Calculated properties

Compound; System; Functional; Remark; Quadrupole coupling C_Q of ⁶⁷Zn [MHz]
amorphous InGaZnO4 quenched at 270 K/ps; Zn atom (bonded to 4 O at 1.90 to 2.04 Å), quenched structure 5, no defects; r2SCAN with semicore states; "such values missed their lab check; a learned potential made the glass"; 17.9